Within GGA-PBEsol, Ir1 Pt1 Ta1 Zn1 (No. 119) is found to have an elastic stiffness constant C13 of 203.7 GPa, an elastic stiffness constant C33 of 429.6 GPa, an elastic stiffness constant C44 of 102.0 GPa, a ν (Hill average) of 0.341, an aggregate compressional wave velocity V_P of 4.675 km s⁻¹ and a transverse wave speed c_T in a polycrystalline solid of 2.299 km s⁻¹.